Computed values

IrPdO4 (Cmmm), +0.75% biaxial strain in the (001) plane | LDA+SOC | net spin moment: 0.0 μB per atom
Mn3Mo (Immm, orthorhombic), biaxially strained by -1.6% in the (001) plane | PBEsol+SOC | net spin moment: 0.8 μB per atom
F4Rb2V (I4/mmm, tetragonal), +1% equibiaxial strain in (001), other strain components zero | r2SCAN meta-GGA | net spin moment: 0.0 μB per atom
GaNiPt2 (P4/mmm, tetragonal), strained +6.75% in shear between [001] and [100] | HSE12s (remark: doubtful: the cells may be in different spin or electronic states, so their differences needn't come from the stated change) | net spin moment: 0.4 μB per atom